asymmetric Σ3 (22$\bar{1}$)/(001) tilt boundary about [1$\bar{1}$0] in rock-salt-structured TiC by r2SCAN (remark: not checked against measurements) -> work of separation (W$_{sep}$) 3.40 J m-2
SiH$_{2}$Br* → SiH$_{2}$* + Br* on the Si/Ti-terminated C54-TiSi$_{2}$(131) surface (lattice parameters a < b < c) by r²SCAN+rVV10//rev-vdW-DF2 (remark: the same calculation in rev-vdW-DF2 missed its lab check) -> activation barrier relative to the adsorbed reactant 0.03 eV
beta-Si$_{3}$N$_{4}$, Au$_{i}$ center, charge 0, spin 1/2, about C3h symmetry, nucleus: Si with 4 N at 1.72 to 1.75 Å, 3.09 Å from the atom with the most spin, mean of 6 alike by DD-PBE0 on HSE06 geometries -> integrated spin magnetization in the atom's Voronoi volume 0.002 electrons
Hf$_{0.5}$Zr$_{0.5}$O$_{2}$ (polar orthorhombic Pca2₁) doped with Mg on 9.38% of the cation sublattice and charge-balanced by vacancies on 4.69% of O sites, stress-free, Zr$_{15}$Hf$_{14}$Mg$_{3}$O$_{61}$ SQS supercell, one configuration by r²SCAN+rVV10 -> CN_eff(Mg) 5.2, mean bond distance of Mg to its bonded neighbours 2.090 angstrom, CN_eff(Hf) 6.3, mean bond distance of Hf to its bonded neighbours 2.115 angstrom, CN_eff(Zr) 6.6, mean bond distance of Zr to its bonded neighbours 2.139 angstrom
W (110), bare, reaction C5H14NSi* + NH3 → SiMe3(NMe2) + NH2* at a full inhibitor layer of (dimethylamino)trimethylsilane (bound by SiMe3(NMe2) → SiC5H14N* + ½ H2; 2.0 per nm²), A = 1.48 nm², P = 10 Pa by transition-state theory on r²SCAN+rVV10 (remark: this method missed its lab check on layers' densities and losses; includes a rearrangement of the surface; the loss may only thin the layer) -> log10 of the net turnover frequency in s⁻¹ at 150 °C, neglecting competing reactions -7.5, log10 of the net turnover frequency in s⁻¹ at 250 °C, neglecting competing reactions -6.1, log10 of the net turnover frequency in s⁻¹ at 350 °C, neglecting competing reactions -5.0, log10 of the net turnover frequency in s⁻¹ at 450 °C, neglecting competing reactions -4.3
pristine ($\bar{1}$11) facet of m-HfO$_{2}$, surface O atom (bonded to 3 Hf, and to Hf of the adsorbate; 0.4 Å below the adsorbate-free surface's top heavy atom) beside intact adsorbed Hf(NMe2)4, coverage 0.76 × 10¹⁴ cm⁻² by r²SCAN+rVV10 -> shortest O–Hf bond length 2.17 angstrom, maximum O–Hf bond length 2.37 angstrom, O–Hf(ads) bond length 2.36 angstrom
antipolar orthorhombic (Pbca) ZrO2 with Sc on 6.25% of the cation sites and compensating vacancies on 1.56% of the O sites, clamped to the polar phase's (001) plane at +1% biaxial strain, in its own lowest orientation, one quasi-random Zr30Sc2O63 cell by r²SCAN+rVV10 (remark: not checked against measurements) -> ΔE vs. polar Pca21 film -13.8 meV per formula unit
isolated Cl⁰–Zr⁰ atom pair, unrestricted formalism, lowest electronic state obtained by scalar-relativistic r²SCAN -> expectation value of the S² operator with the atoms 1.2 Å apart 3.76, expectation value of the S² operator with the atoms 1.3 Å apart 3.76, expectation value of the S² operator with the atoms 1.4 Å apart 0.76, expectation value of the S² operator with the atoms 1.5 Å apart 0.76, expectation value of the S² operator with the atoms 1.6 Å apart 0.77, expectation value of the S² operator with the atoms 1.8 Å apart 0.79